r²SCAN+D3(BJ) predicts that ZnCdAl₃GaO₈ (P1̄, no. 2) (remark: doubtful) has a direction-averaged hole mass mh (harmonic mean) of 1.353 m_0.